[PBEsol] AlB2-type titanium diboride in P6/mmm, No. 191: D(E) averaged from about 0.4 eV below to about 0.4 eV above EF = 0.138 states/eV per atom, unscreened plasma energy averaged over polarisation directions = 3.589 eV, bare in-plane plasma frequency ωp,ab = 3.696 eV, ρ × λ (directional average) = 22.92 10⁻¹⁶ Ω m², (ρλ)_ab = 21.05 10⁻¹⁶ Ω m², bulk resistivity × MFP, c direction = 27.87 10⁻¹⁶ Ω m²
[rev-vdW-DF2] GeSi9C2 in Pmm2, No. 25, uniaxially strained by +1.6% along [100]: D(E) averaged from about 0.4 eV below to about 0.4 eV above EF = 0.046 states/eV per atom
[HSE06] Al3Pt2Rh in P4/mmm, No. 123: D(E) averaged from about 0.4 eV below to about 0.4 eV above EF = 0.286 states/eV per atom
[optB86b-vdW] CuPd2Fe in Fmmm, No. 69: D(E) averaged from about 0.4 eV below to about 0.4 eV above EF = 0.637 states/eV per atom, spin polarisation in the vicinity of the Fermi level = -57.26 %, largest single-site spin moment (m_max) = 3.140 Bohr magnetons
[PBEsol] Ag3AlB8 in P6/mmm: D(E) averaged from about 0.4 eV below to about 0.4 eV above EF = 0.235 states/eV per atom
[BLYP] Rh2HfSc in Fm-3m, No. 225: D(E) averaged from about 0.4 eV below to about 0.4 eV above EF = 0.711 states/eV per atom
[r2SCAN-L] GaP2 in Pa-3, on the lattice of SiP2 (remark: doubtful): D(E) averaged from about 0.4 eV below to about 0.4 eV above EF = 0.407 states/eV per atom
[HSE06] Ni2CoPt6Cd3 in C2/m, No. 12: D(E) averaged from about 0.4 eV below to about 0.4 eV above EF = 0.282 states/eV per atom, spin polarisation in the vicinity of the Fermi level = -14.25 %, largest single-site spin moment (m_max) = 2.673 Bohr magnetons